## ordered Zr0.25Ti0.75N [R-3m]
r²SCAN results
logarithmic average phonon frequency ω_log in r2SCAN: 31.6 meV
λ_L (clean limit, r2SCAN): 37 nm
ξ_0 (clean limit, r2SCAN): 43 nm
relative spread of the superconducting gap Δ_k across the Fermi surface in r2SCAN: 33 %
λ⟨ω²⟩ (r2SCAN): 1223 meV²

## A15 Mo3Ge
r²SCAN results
logarithmic average phonon frequency ω_log in r2SCAN: 22.7 meV
λ_L (clean limit, r2SCAN): 41 nm
ξ_0 (clean limit, r2SCAN): 480 nm
relative spread of the superconducting gap Δ_k across the Fermi surface in r2SCAN: 37 %
λ⟨ω²⟩ (r2SCAN): 273 meV²